Calculated properties

Within r2SCAN+rVV10, tris(acetylacetonato)iridium adsorbed on bare Ru(0001) surface (lateral cell area: 1.57 nm²) (remark: crowded by its periodic images; the adsorbed molecule has a nearly broken bond) is found to have a shortest distance from the molecule's Ir to the surface's Ru of 2.57 Å, a shortest distance from the molecule's O to the surface's Ru of 2.08 Å, a shortest distance from the molecule's C to the surface's Ru of 2.20 Å, an elongation of the molecule's most stretched Ir-O bond on adsorption of 108 % and a net Bader charge of the adsorbed molecule of -1.20 e.